Calculated properties

At the r2SCAN+rVV10 level, monoclinic Ti4Ge7TcF32 (Pm) (remark: the magnetic order is undecided) shows a net spin moment of 0.11 μ_B/atom. According to r2SCAN+D4, monoclinic Nb2TeBr3 (C2/m) has a highest magnetic moment on any atom of 0.79 Bohr magnetons, a spontaneous magnetization of 0.00 T and an energy advantage of parallel spin alignment over the best alternative arrangement of -50 meV per magnetic atom. According to r²SCAN, monoclinic AlNbO3 (P21) has a G of 78 GPa and a Young's modulus of 203 GPa. According to r2SCAN+rVV10, orthorhombic Li2Si4O9 (Ccc2) has a formation energy from the elements of -2.93 eV atom⁻¹.